{"compound": "Mo((CH3)3CN)2Cl2 adsorbed on Mo(110) precovered with 14.3 Al per nm²", "system": "1.75 nm² cell", "method": "rev-vdW-DF2", "remark": "an adsorbed state may be short-lived; it may split as it lands", "net QTAIM charge on the adsorbate [e]": -2.96, "adsorbate-induced work function change [eV]": -0.65, "top harmonic vibrational frequency of the adsorbed species [cm^-1]": 3033}